DFT results

rhombohedral PtTe (R-3m) by r2SCAN+D4 -> formation energy per atom -0.23 eV/atom
4Hc-TaSe2 (P63mc) by optB86b-vdW -> formation energy per atom -0.82 eV/atom
trigonal La<sub>3</sub>ThPO<sub>5</sub> (P3m1) by DFT (PBE) -> formation energy per atom -3.13 eV/atom
monoclinic Ca<sub>5</sub>Pt<sub>2</sub> (C2/c) by DFT (r2SCAN) -> formation energy per atom -0.74 eV/atom
MgAl2S4 (R3m) by DFT (r2SCAN) -> formation energy per atom -1.35 eV/atom
monoclinic LiErO<sub>2</sub> (P2<sub>1</sub>/c) by DFT (r2SCAN) -> formation energy per atom -3.23 eV/atom
cubic Co<sub>2</sub>HfGe (Fm-3m) by DFT (r2SCAN) -> formation energy per atom -0.43 eV/atom
CuAlSe2 (Pmc21) by HSE06+D3 -> formation energy per atom -0.74 eV/atom